Simulation summary

Task: estimate the PET-OMat-S (machine-learned potential) result for Hf4C3N (R-3m) (-2.4% biaxial strain in the (11-20) plane).
Answer: strain energy 24.52 meV/atom and mean biaxial stress (tension positive) -13.86 GPa

Task: estimate the MACE-MPA-0 (machine-learned potential) result for HgB2TiO6 (R-3) (+1.5% biaxial strain in the (0001) plane).
Answer: strain energy 4.152 meV/atom and mean biaxial stress (tension positive) 4.068 GPa